DFT results

zinc-blende CdS by DD-PBE0 -> computed VBM–CBM gap 2.10 eV [measured: band gap 2.4 eV (sphalerite)]